Ag1 Cu1 Sn1 (space group #9) (constrained to the AgCuAl lattice) was studied in HSE06, where its calculated band-gap energy equals 0.0 eV. As1 Cd1 Ga1 O1 (space group #160) was studied in r2SCAN, where its density of states within about 0.2 eV of the Fermi energy equals 0.075 states/eV per atom. Ag1 Cr1 Te4 (space group #10) was studied in PET-OMat-S (machine-learned potential) (remark: not the ground state), where its Hill shear modulus equals 15.46 GPa, its Hill-averaged Young's modulus equals 38.56 GPa, its Poisson's ratio (Hill) equals 0.247, its longitudinal wave velocity of the polycrystalline aggregate equals 2.657 km s⁻¹, its aggregate shear-wave velocity V_S equals 1.540 km s⁻¹ and its elastic-constant Debye temperature T_D equals 166.7 K. Al2BAs3 (space group I-4m2) was studied in PBEsol, where its frequency of the lowest Γ-point optical mode (negative values denote imaginary frequencies) equals 80.23 cm⁻¹, its average lattice thermal conductivity at 300 K equals 38.10 W/mK, its lattice thermal conductivity perpendicular to the c axis at 300 K equals 43.55 W/mK and its average lattice thermal conductivity of the isotopically pure crystal at 300 K equals 38.47 W/mK. delafossite ScCuO2 (space group #166) was studied in PBEsol, where its low-frequency dielectric constant equals 14. Within PBEsol, Hg1 Ta8 (space group #139) is found to have an elastic tensor component C33 of 276.7 GPa, an elastic tensor component C44 of 92.58 GPa and a Poisson's ratio (Hill) of 0.396. CdTl4Sb4Se (space group R3m) was studied in PBEsol, where its frequency of the lowest Γ-point optical mode (negative values denote imaginary frequencies) equals 17.63 cm⁻¹. RbMgSb (space group P4/nmm) (at 1 GPa) was studied in r2SCAN, where its V/N equals 33 Å³/atom.